NbAlCN [P3m1], neutral Al on the C site (AlC), 36-atom cell, chemical potentials of the pure elements; DFT-PBEsol; ΔE_f: 3.76 eV